Simulation summary

crystal	space group	case	method	calculated lowest direct bandgap [eV]
ordered Si0.5Ge0.5O2	I41md	-1% [001] uniaxial strain	PBEsol+D3(BJ)	3.123
SnCO4	C2/m	-	PW91	1.461
SrPbTi2O6	P4/mmm	-	GW (G₀W₀@PBE)	3.207
Hf2ZrO6	P-3m1	-	HSE06@PBE	5.634